{"formula": "bismuth titanate niobate", "sg": "No. 4", "xc": "r²SCAN shifted to the HSE06 gap + spin-orbit coupling", "n∞": 2.40, "high-frequency relative permittivity": 5.78, "real part of the complex refractive index at 589 nm": 2.50, "optical anisotropy Δn in the long-wavelength limit": 0.061, "Δn(589 nm)": 0.072, "Abbe no.": 20}
{"formula": "BiTiTeO6", "sg": "P-31c", "xc": "r²SCAN shifted to the HSE06 gap", "n∞": 3.06, "high-frequency relative permittivity": 9.35, "optical anisotropy Δn in the long-wavelength limit": 0.343, "Δn(589 nm)": 0.749, "energy at which direct absorption first reaches 1 per micrometre [eV]": 0.97, "theoretical offset of the absorption onset above the band gap [eV]": 0.30}
{"formula": "PuPbCl6", "sg": "No. 148", "xc": "r²SCAN+rVV10 shifted to the HSE06 gap", "n∞": 1.97, "high-frequency relative permittivity": 3.90, "real part of the complex refractive index at 589 nm": 2.08, "optical anisotropy Δn in the long-wavelength limit": 0.047, "Δn(589 nm)": 0.062, "energy at which direct absorption first reaches 1 per micrometre [eV]": 2.32}
{"formula": "Sr2Na4SiP4", "sg": "No. 9", "xc": "r²SCAN shifted to the HSE06 gap", "n∞": 2.54, "high-frequency relative permittivity": 6.43, "real part of the complex refractive index at 589 nm": 2.89, "optical anisotropy Δn in the long-wavelength limit": 0.045, "Δn(589 nm)": 0.097, "energy at which direct absorption first reaches 1 per micrometre [eV]": 1.85}
{"formula": "LTP", "sg": "No. 167", "xc": "r²SCAN shifted to the HSE06 gap", "n∞": 1.82, "high-frequency relative permittivity": 3.32, "real part of the complex refractive index at 589 nm": 1.87, "optical anisotropy Δn in the long-wavelength limit": 0.002, "Δn(589 nm)": 0.005, "Abbe no.": 24}
{"formula": "CoLuRbO3", "sg": "No. 63", "xc": "r²SCAN+U shifted to the HSE06 gap", "n∞": 1.84, "high-frequency relative permittivity": 3.38, "real part of the complex refractive index at 589 nm": 1.88, "optical anisotropy Δn in the long-wavelength limit": 0.110, "Δn(589 nm)": 0.125, "Abbe no.": 30}
{"formula": "ZnMn3P4O14", "sg": "No. 14", "xc": "r²SCAN+U shifted to the HSE06 gap", "n∞": 1.71, "high-frequency relative permittivity": 2.93, "real part of the complex refractive index at 589 nm": 1.73, "optical anisotropy Δn in the long-wavelength limit": 0.008, "Δn(589 nm)": 0.009, "Abbe no.": 62}
{"formula": "CaSbO2Cl", "sg": "No. 63", "xc": "r²SCAN shifted to the HSE06 gap", "n∞": 2.02, "high-frequency relative permittivity": 4.08, "real part of the complex refractive index at 589 nm": 2.07, "optical anisotropy Δn in the long-wavelength limit": 0.107, "Δn(589 nm)": 0.114, "Abbe no.": 28}